Simulation summary

Crystal, Symmetry, Method, Bulk modulus B [GPa], measured
WO3, I23, r2SCAN+rVV10, 54, WO3 (P21/c): bulk modulus = 27 GPa
VFeCoBe, F-43m, DFT (r2SCAN), 245, -